DFT results

* 4H-CSi, Ga_Si–Cl_C center, 4H polytype, charge -1, spin 1/2, on the hexagonal site of C and the hexagonal site of Si, about C1 symmetry, nucleus: Si with 4 C at 1.89 Å and 1 Si at 2.63 Å, 2.63 Å from the atom with the most spin: HSE06 (remark: rough, as it's sensitive to the k-mesh; the isotropic part lacks core polarization) isotropic ²⁹Si hyperfine coupling a -20.7 MHz, axial ²⁹Si hyperfine coupling b (A∥ = a + 2b) -1.50 MHz
* Si, Te_Si–Sb_Si center, charge 0, spin 1/2, about C3v symmetry, nucleus: Si with 4 Si at 2.35 to 2.36 Å, 5.72 Å from the atom with the most spin, mean of 6 alike: HSE06 (remark: the cell is far too small for this state; the isotropic part lacks core polarization) isotropic ²⁹Si hyperfine coupling a -21.5 MHz, axial ²⁹Si hyperfine coupling b (A∥ = a + 2b) -0.32 MHz